PBEsol ΔSCF on r2SCAN+rVV10 geometries predicts that a C atom (in a molecule with no bond to the surface; bonded to N and 3 C; one of 2 alike) of intact adsorbed W(NtBu)2(NMe2)2 on (101) face of alpha-cristobalite SiO2 carrying 4.9 hydroxyls per square nanometre as single silanols (areal coverage of 0.61 per square nanometer) (remark: its lab check passed, but had no case like this) has a C 1s core-level binding energy (CLBE, from the surface's pre-adsorption vacuum level, aligned to one measured peak) of 291.36 eV.
PBEsol ΔSCF on r2SCAN+rVV10 geometries predicts that a C atom (bonded to 3 H and C) of intact adsorbed BuSH on clean, distorted cubic TaN(100) surface (areal coverage of 0.65 per square nanometer) (remark: its lab check passed, but had no case like this; the thin slab distorts; the surface is metastable, as it has a lower form; the slab is probably too thin, so it may be 0.4 eV off; the hole is probably overscreened in this small cell) has a C 1s core-level binding energy relative to EF (calibrated against one experimental peak) of 285.73 eV.
HSE06 ΔSCF on r2SCAN+rVV10 geometries predicts that a C atom (in a molecule with no bond to the surface; bonded to 3 H and O) of intact adsorbed SiMe3(OMe) on Si(100)-(2×1), with one OH and one H on each dimer, and every OH on the same side of the row (coverage 0.85 per nm²) (remark: its lab check passed, but had no case like this; the surface is metastable, as it has a lower form) has a C 1s core-level binding energy (CLBE, from the surface's pre-adsorption vacuum level, aligned to one measured peak) of 291.86 eV.
HSE06 ΔSCF on r2SCAN+rVV10 geometries gives a C atom (in C12H29N3Ta; bonded to N and 3 C) of the adsorbed product of the step O-H* + Ta(NtBu)(NEt2)3 → O-Ta(NtBu)(NEt2)2* + HNEt2 on amorphous HfO2 with 6.7 OH per nm² (coverage 0.84 per nm²) (remark: its lab check passed, but had no case like this; one small patch, and a learned potential made the glass; the product may have lower forms) a C 1s core-level binding energy (CLBE, from the surface's pre-adsorption vacuum level, aligned to one measured peak) of 290.14 eV.